First-principles data

r²SCAN gives Ag1 Er1 Si1 (P-62m) a magnetic moment per atom of 1.00 Bohr magnetons per atom.